1. K2SiAsP in #46: LAK hole conductivity effective mass (directional harmonic mean) 0.977 m_e